Ta at the symmetric tilt GB in hcp Ru with boundary plane (11-21) and tilt axis [1-100] (1.19 solute atoms per nm²) was studied in RPBE (remark: the same calculation in r2SCAN missed its lab check), where its segregation energy from its most stable site in bulk Ru (negative if bound) (most stable site) equals -0.30 eV.